Crystal, Space group, System, Functional, Remark, ²⁹Si isotropic hyperfine coupling constant [MHz], ²⁹Si dipolar hyperfine coupling T (A∥ = a_iso + 2T) [MHz]
Si (elemental silicon), -, "nearest-neighbor Au_Si–N_Si pair, charge -1, spin 1/2, about Cs symmetry, nucleus: Si with 3 Si at 2.31 to 2.34 Å and 1 Au at 2.36 Å, 2.36 Å from the atom with the most spin", r2SCAN on HSE06 geometries, "rough, as it's sensitive to the k-mesh; the isotropic part lacks core polarization", 24.3, 1.00
β-trisilicon tetranitride, "P6₃/m, no. 176", "Cr_Si center, charge -1, spin 3/2, about Cs symmetry, nucleus: Si with 4 N at 1.70 to 1.75 Å, 3.13 Å from the atom with the most spin, mean of 2 alike", r2SCAN on HSE06 geometries, the isotropic part lacks core polarization, -12.1, -0.89
4H-carborundum, -, "v_Si center, 4H polytype, charge -2, spin 1, on the quasi-cubic site of Si, about Cs symmetry, nucleus: Si with 4 C at 1.82 to 1.90 Å, 3.69 Å from the atom with the most spin, mean of 2 alike", DD-PBE0 on HSE06 geometries, not fully relaxed; the isotropic part lacks core polarization, 11.8, 0.16
sinoite (disilicon dinitride oxide), -, "N_O center, charge +1, spin 1, about Cs symmetry, nucleus: Si with 1 O at 1.62 Å and 3 N at 1.71 to 1.74 Å, 3.57 Å from the atom with the most spin, mean of 2 alike", HSE06 hybrid DFT, "HSE06, which gave the structure, may spread the hole too far; the isotropic part lacks core polarization", 1.79, -0.26